[revPBE] MnCo2Pd [P4mm] (remark: doubtful: it includes the strain energy of another functional's geometry): formation energy = 0.00 eV per atom